First-principles data

Q: What does HSE06 give for aluminum substituting for hafnium complexed with aluminum substituting for hafnium (Al_{Hf}–Al_{Hf}) in polar orthorhombic hafnia [No. 29] (charge -1, spin 1/2, about C1 symmetry, nucleus: Hf with 7 O at 2.03 to 2.30 Å, 2.2 Å from the atom with the most spin) (remark: this charge is never the stable one; the electron may be partly the host's own; the isotropic part lacks core polarization)?
A: The principal component of A(¹⁷⁷Hf) with the smallest absolute value is -10.8 MHz, the ¹⁷⁷Hf A-tensor eigenvalue of intermediate magnitude is -11.3 MHz and the ¹⁷⁷Hf principal hyperfine coupling constant (largest in magnitude) is -12.2 MHz.